Calculated properties

compound  functional  remark  reaction energy (each species adsorbed separately) [eV]
dissociation of adsorbed CH$_3$CH$_2$NCH$_2$ into CH$_2$CH$_2$NCH$_2$* and H* on Al-terminated Ni$_2$Al$_3$(10$\bar{1}$1)  r2SCAN+rVV10//rev-vdW-DF2  not checked against measurements  0.08
the reaction Cu(CH3)* + H* → Cu* + CH4* on Al/Cu-terminated η2-CuAl(001) (axes b < c < a)  rev-vdW-DF2  this method puts whole depositions too far uphill  0.17
the reaction cyclo[C(CHCH2)CHCHCHCH]* + O* → cyclo[C(CHCH)CHCHCHCH]* + OH* on Rh(100)  RPBE//rev-vdW-DF2  not checked against measurements  -0.02
CH$_3$CHCH$_2$N(CH$_3$)CH$_3$* dissociating to CH$_3$N(CH$_3$)CH$_2$CHCH$_2$* + H* on Al/Cu-terminated θ-CuAl$_2$(101)  RPBE//rev-vdW-DF2  not checked against measurements  0.34